Crystal; Symmetry; Theory; Mean distance between the Pt site and its first-shell neighbors [Å]
Sc4TiVPt6; C2/m; r²SCAN; 2.954